Calculated properties

## Si: the Si(001) surface with 1 C, 2 Cl and 1 Si added, structure 8ba7da
PBEsol results
energy referenced to the starting point: -0.22 eV